Simulation summary

Crystal & Space group & Case & Method & Remark & Result \\
\hline
Bi-doped Σ19 (116)[1$\bar{1}$0] symmetric tilt grain boundary in bcc Mo & - & one segregated atom for every 0.61 nm² of boundary & r2SCAN & not checked against measurements & ΔE$_{seg}$,FS from substitutional bulk Mo, solute in as-cleaved position, negative if bound -3.86 eV \\
bulk CuCl2 & C2/m & etch reaction CuCl2(s) + 2 NH3(g) → Cu(NH2)2(g) + 2 HCl(g) & RPBE//r2SCAN+rVV10 & only r2SCAN+rVV10 has a lab check's verdict & overall reaction energy, normalised to the number of atoms removed 1.95 eV \\
AlN (aluminium nitride) & P6$_3$mc & ordered substitutional alloy with Sn occupying 1/8 of the Al sites, wurtzite structure, neutral Al$_7$SnN$_8$ supercell, space group Cm, uniaxial tension along [0001], all other stress components relaxed & RPBE & may be of another magnetic state; the cell distorts with no load, and only one orientation of that was followed & true stress in tension at 11.2% strain 24.6 GPa; true stress in tension at 11.6% strain 24.5 GPa; true stress in tension at 11.9% strain 24.2 GPa; true stress in tension at 12.2% strain 23.9 GPa \\
HfSi2 & Cmcm & free-standing 0.82 nm diameter [100] nanowire, 12 atoms per repeat, as Hf4Si8 & RPBE on rescaled r2SCAN geometries & this method missed its lab check on elements' work functions; partly reconstructed from the ideal cut & Φ 4.05 eV \\
crystalline BP (F-43m) containing 3.12 C_B impurities per hundred B sites (1.3×10²¹ cm⁻³) & - & periodic neutral impurities, r2SCAN lattice of the undoped host, spin-orbit coupling neglected & HSE06 on r2SCAN geometries & this method missed its lab check; the mass is rough, as the band is strongly mixed & optical effective mass of electrons m*$_{opt}$ 0.417 m₀; plasma energy E$_p$ without background dielectric screening 2.10 eV \\
reaction Rh(cyclo[CH2CHCHCHCHCH])(EtCp)* → Rh(EtCp)* + cyclo[CH2CHCHCHCHCH]* on Rh(100) & - & - & rev-vdW-DF2 & this method puts whole depositions too far uphill; an adsorbate's ring lies on the surface, and has nearly left its metal & reaction energy for separately adsorbed reactants and products 0.16 eV \\
zinc-blende aluminum monophosphide & F$\bar{4}$3m & potassium interstitial defect, μ$_i$ = μ$_i$(pure element) for every species & r2SCAN with HSE06 band edges & a lower state may be missing; not checked against measurements & E$_{form}$ (E$_F$ at midgap) 3.36 eV; favoured charge state with the Fermi energy at the middle of the band gap 1 e \\
aqueous conversion of [Ce(C4H4O6)(OH)(H2O)6] (square antiprismatic, doublet, ligand bound by 1 carboxyl O, protonated at alcohol O ×2) to [Ce(C4H4O6)(OH)(H2O)3] (capped trigonal prismatic, doublet, ligand bound by 1 alcohol OH and 2 carboxyl O, protonated at alcohol O and coordinated alcohol O) & - & balanced by liquid water; ligand, in any protonation state: L-tartrate & ωB97M-V/SMD//B3LYP-D4 with 12 explicit outer waters and a learned potential's vibrations & not checked against measurements; unsure by about 10 kJ/mol & standard ΔG at 25 °C 6.0 kJ/mol \\
hexagonal NbN (niobium(III) nitride) & P$\bar{6}$m2 & silver replacing nitrogen, chemical potentials bounded by the elemental phases or spontaneous vacancy formation, competing compounds not considered & optB86b-vdW on r2SCAN geometries & not checked against measurements & defect formation energy of dissolved Ag, Nb-rich chemical potentials, bulk Ag reference 8.72 eV; defect formation energy of dissolved Ag, N-rich chemical potentials, bulk Ag reference 11.39 eV \\
amorphous In-Ga-Zn oxide (In:Ga:Zn = 1:2:1) & - & In atom (bonded to 5 O; to 6 O without the defect; 2.89 Å from the defect) at an O vacancy (charge 0; the missing O was bonded to 1 In and 2 Ga; nearest metals Ga at 1.5 Å, Ga at 1.8 Å, In at 2.9 Å, In at 2.9 Å and Zn at 3.2 Å) & r2SCAN & such values missed their lab check, which had only other elements; a learned potential made the glass & C_Q (e²qQ/h) of ¹¹⁵In 336 MHz; electric-field-gradient (EFG) asymmetry η 0.81 \\
OH-terminated α-cristobalite SiO$_2$(101) (4.9 single silanols/nm²) & - & etch step (*NH)3SiF + HF(g) + HF(g) → (*NH)2SiF2 + *NH2 + HF(g) (HF breaking the Si-N back bond, with a second HF as the proton's relay; NH in place of three of the site's O neighbours), A = 1.63 nm² per surface cell & ωB97M-V//r2SCAN+rVV10 with a CCSD(T) cluster correction & not checked against measurements; a proton is already shared or passed in the adsorbed state & total co-adsorption energy of the two molecules in the initial state, negative for binding -0.84 eV \\
layered hexagonal AlN co-doped with 16.7 cat% Ca and 16.7 cat% Hf, held flat & - & on a wurtzite-phase (0001) template at +1% epitaxial strain, single quasirandom Al$_{32}$Ca$_8$Hf$_8$N$_{48}$ supercell & r2SCAN+rVV10 & - & ECN of N 3.4; average first-shell bond length of N 1.927 Å \\
clean Ag(111) single-crystal surface & - & ordered monolayer of the phosphonic acid C12H27O3P (R-PO(OH)2 → RPO3* + H2, R = dodecyl), coverage 3.97 molecules nm⁻², 2 per surface cell & optB88-vdW on rev-vdW-DF2 geometries & not checked against measurements & monolayer formation energy per molecule from the uncoated substrate and the vapor (negative values favorable) -1.19 eV \\
β-Si$_3$N$_4$ (10$\bar{1}$0) surface without adsorbates & - & S atom (bonded to 2 H, and to Si of the surface) of intact adsorbed H2S, areal coverage of 0.76 per square nanometer & HSE06 ΔSCF on r2SCAN+rVV10 geometries & its lab check passed, but had no case like this; less sure, as electrons probably drifted into a level that the hole pulls down & S 2p3/2 binding energy (referenced to the vacuum level of the adsorbate-free surface, calibrated to one measured line) 172.08 eV \\
cubic ordered Ga$_{0.25}$Al$_{0.75}$P & P$\bar{4}$3m & iridium replacing gallium, ordered phase of the alloy, optimal growth conditions for incorporation, chemical potentials of -1.21 eV (Ir) and -0.42 eV (Ga) relative to their elemental references & r2SCAN with HSE06 band edges & an unsure finite-size correction; not checked against measurements & defect formation energy of the -3 charge state for E$_F$ at the valence band edge 10.05 eV \\
HfO$_2$($\bar{1}$11) (monoclinic, hydroxylated, terminal OH 2.3/nm², bridging OH 2.3/nm²) & - & band of the bend of OH bonded to two Hf (the lower in wavenumber of 2 such; 2 modes per cell) at the reacting site before the step O-H* + Si2Cl6 → O-Si(SiCl3)Cl2* + HCl (SiCl3 = trichlorosilyl), A$_{cell}$ = 1.3 nm² & r2SCAN+rVV10 & such values missed their lab check in r2SCAN+rVV10 & intensity-weighted average harmonic wavenumber 936 cm-1; harmonic freq. (deuterated, H → D) 679 cm-1 \\
the second transition state in the aqueous cleavage of the Si-C bond of SiF3-CH=CH2 (a cluster model of a low-k film, as made or after a plasma) by water & - & 3 further explicit waters, in pure water, associative path; at this point: H transfer & B3LYP-D4/C-PCM & - & interatomic distance r(Si-C) for the bond to the departing group 1.865 Å; abs(ν$_{imag}$) 238 cm-1 \\
amorphous In2O3 & - & O atom (neighbours In at 2.15 Å (which has 5 O), In at 2.16 Å (6 O), In at 2.25 Å (4 O), In at 2.34 Å (5 O); 2.33 Å from the defect) at an O vacancy (charge 0; the missing O was bonded to 4 In; nearest metals In at 1.7 Å, In at 2.2 Å, In at 2.3 Å, In at 2.6 Å and In at 3.8 Å) & r2SCAN ΔSCF & not checked against measurements; a learned potential made the glass; it may ionize in a larger cell; includes a lasting rearrangement of the glass & ΔBE(O 1s) relative to the O mean in the defect-free film 0.16 eV \\
the reaction Sc(Me-amd)Cp2* → Sc(CH3NC(CH3)NCH2)Cp2* + H* on Al/Sc-terminated Al3Sc(111) precovered with 10.3 Sc per nm² & - & 2.03 nm² cell, Me-amd: N,N'-dimethylacetamidinate & harmonic transition-state theory on r2SCAN+rVV10//rev-vdW-DF2 & the same calculation in rev-vdW-DF2 missed its lab check on clean surfaces' barriers; may include the slab's own magnetism; the program warned about an electronic state; an adsorbate's ring lies on the surface, and has nearly left its metal; an adsorbed state may be short-lived; it may split as it lands; may be too fast, as any rise to the separated fragments isn't counted; further bonds break past the saddle & log10 k$_{fwd}$ (s⁻¹) at 200 °C 13.0; log10 k$_{fwd}$ (s⁻¹) at 300 °C 13.1; log10 k$_{fwd}$ (s⁻¹) at 400 °C 13.1 \\
amorphous In-Zn oxide (In:Zn = 1:1) & - & Zn atom (bonded to 4 O; 3.75 Å from the defect) at interstitial H (charge -1; as H on metal; nearest metals Zn at 1.6 Å, In at 1.9 Å, Zn at 2.2 Å, In at 3.2 Å and In at 3.2 Å) & r2SCAN & not checked against measurements; a learned potential made the glass; usually not the lowest form at this charge; without the cell's charged background, about 0.2 eV higher per unit of positive charge; with the core hole its sign may differ & initial-state Zn 1s core-level binding energy shift relative to the Zn average in the defect-free film 0.42 eV; Zn 1s binding energy shift in the initial-state approximation, relative to the same atom without the defect -0.02 eV \\
RhAl & Pm-3m & Cu migration by the vacancy mechanism, on Al's site, paired with a vacancy of Al & optB86b-vdW on r2SCAN geometries & the same calculation in r2SCAN missed its lab check & extrinsic diffusion activation energy (fixed vacancy concentration) 2.37 eV \\
monoclinic Ga$_2$O$_3$ (gallia) & C2/m & (111) surface plane, β-gallia-type structure, axes b < c < a, β = 104°, 17.9 Å slab, relaxed in the 1×1 cell, cut between atomic planes 1.16 Å apart, with O outermost on both sides, on one of the slab's two faces, for the O atom 0.15 Å below the outermost atom & r2SCAN & a lower structure may be missing & atomic displacement along the outward surface normal from the bulk-truncated position -0.02 Å; in-plane displacement from the bulk position 0.06 Å; partial charge from Bader analysis -1.23 e; shortest oxygen-gallium distance 1.781 Å \\
GaN (gallium mononitride) & - & aluminum–calcium complex ($\mathrm{Al_{Ga}}$–$\mathrm{Ca_{Ga}}$), charge 0, spin 1/2, about C1 symmetry, nucleus: N with 4 Ga at 1.92 to 1.96 Å, 2.89 Å from the atom with the most spin & r2SCAN on HSE06 geometries & - & ¹⁴N quadrupole coupling constant e²qQ/h 0.31 MHz; Voronoi spin population of the atom 0.069 electrons \\
otherwise H-covered 4H-SiC(11-20) & - & reaction F* + H* → HF(g) (recombinative desorption) at two bonded surface atoms (Si-F and C-H), 1.07 nm² cell & transition-state theory on RPBE//r2SCAN+rVV10 & r2SCAN+rVV10 missed its lab check on barriers; the products lie above the transition state & log₁₀(k/s⁻¹) for barrier crossing at 1100 °C 1.2; log₁₀(k/s⁻¹) for barrier crossing at 1350 °C 3.2; log₁₀(k/s⁻¹) for barrier crossing at 1600 °C 4.7 \\